Computed values

monoclinic Hf2 N6 Ti3 Zr1 in Cm, +1% biaxial strain parallel to (001) by GGA-PBEsol => N(E) within ~0.4 eV of E$_F$ 0.369 states/eV per atom, E(ε) − E(0) 3.272 meV atom⁻¹, mean biaxial stress (tension positive) 5.104 GPa
trigonal C3 Nb1 Ta1 V1 in P$\bar{3}$m1, ordered, space group P$\bar{3}$m1, 0% unlike pairs by vdW-DF-cx => N(E) within ~0.4 eV of E$_F$ 0.441 states/eV per atom